Cl6 Cu1 Ru1 Tl1 (P21) by r2SCAN+rVV10 -> nearest neighbours (Ru–Cl) 2.29 Å, nearest neighbours (Cu–Cl) 2.31 Å, nearest neighbours (Tl–Cl) 3.08 Å
Co2 Mg3 O7 (Cmc21) by r2SCAN+U -> energy above hull 137 meV/atom, density 4.57 g/cm³
Cl1 O2 Ra1 Sb1 (Cmcm) by r²SCAN -> calculated least direct gap 3.12 eV, calculated band gap with spin-orbit coupling 3.10 eV
Ir2 Mg1 Sn1 (Fm-3m) by r²SCAN -> reflectance (450 nm) 51 %, reflectance (550 nm) 46 %, reflectance (633 nm) 47 %, reflectance (650 nm) 48 %
In1 P1 Sr1 (P3m1) by r2SCAN+rVV10 -> mean electron mass 0.42 m_e
C8H11FN6O7 (Cc) by r2SCAN+rVV10 -> mean electron mass 28.00 m_e
Ca1 F6 Rb2 Sr1 (P21/c) by HSE -> calculated least direct gap 8.59 eV, calculated band gap with spin-orbit coupling 8.56 eV
Ga10 Ge1 O20 Pb3 (C2/m) by r2SCAN shifted to the HSE06 gap -> refractive index at long wavelengths 1.93, electronic permittivity 3.73, refractive index at 589 nm 1.98, birefringence at long wavelengths 0.018, birefringence at 589 nm 0.018, Abbe number 30